compound, case, method, remark, a-axis soft-mode contribution normalized to the a-axis ionic dielectric constant, soft-mode fraction of the ionic dielectric constant along b
rock-salt MgO with 1 Be for Mg in 16 formula units, "(001) film at -1% biaxial strain, space group Cm, pseudocubic axes a ≤ b", r2SCAN+rVV10, this method missed its lab check; r2SCAN+rVV10 missed a lab check of how strain shifts anatase's soft mode, 0.15, 0.15